r2SCAN run on LiO₅V₄ (No. 87) finished: D_calc = 5.17 g cm⁻³, ΔE vs. competing phases = 6 meV per atom, cohesive energy of the solid = 5.83 eV per atom, density of states at the Fermi level = 0.40 per eV per atom
r2SCAN run on MgMnS2 (C2/c) finished: D_calc = 3.40 g cm⁻³, ΔE vs. competing phases = 48 meV per atom, cohesive energy of the solid = 4.06 eV per atom
r2SCAN run on Ru₇Sn₃Ti₅ (No. 156) finished: D_calc = 9.40 g cm⁻³, ΔE vs. competing phases = 58 meV per atom, cohesive energy of the solid = 5.77 eV per atom, density of states at the Fermi level = 0.09 per eV per atom
optB86b-vdW run on alpha-PbSnF4 (P4/nmm) finished: D_calc = 6.86 g cm⁻³, ΔE vs. competing phases = 2 meV per atom; vs expt.: density = 6.57 g/cm³ (tetragonal, X-ray density)
r2SCAN run on HfNi₉Ti₂ (No. 166) finished: D_calc = 9.41 g cm⁻³, ΔE vs. competing phases = 18 meV per atom, cohesive energy of the solid = 5.26 eV per atom, density of states at the Fermi level = 0.22 per eV per atom
r2SCAN+rVV10 run on NaSe₄Tl₂V (No. 121) finished: D_calc = 6.07 g cm⁻³, ΔE vs. competing phases = 4 meV per atom, cohesive energy of the solid = 3.47 eV per atom
r2SCAN+U run on Fe₂O₄V (No. 12) finished: D_calc = 4.95 g cm⁻³, ΔE vs. competing phases = 66 meV per atom
PBEsol run on CuMgNi₄ (No. 216) finished: D_calc = 7.52 g cm⁻³, density of states at the Fermi level = 0.92 per eV per atom
r2SCAN run on B₆GdZr₂ (No. 194) finished: D_calc = 6.81 g cm⁻³, cohesive energy of the solid = 6.69 eV per atom, density of states at the Fermi level = 0.17 per eV per atom
r2SCAN run on As₂SiTi₅ (No. 38) finished: D_calc = 5.54 g cm⁻³, ΔE vs. competing phases = 25 meV per atom, cohesive energy of the solid = 5.15 eV per atom, density of states at the Fermi level = 0.89 per eV per atom
r2SCAN+rVV10 run on marcasite-type MnSb2 (Pnnm) finished: D_calc = 6.98 g cm⁻³, ΔE vs. competing phases = 29 meV per atom, cohesive energy of the solid = 3.15 eV per atom, density of states at the Fermi level = 0.33 per eV per atom
r2SCAN+U run on NaVF3 (Cc) finished: D_calc = 3.27 g cm⁻³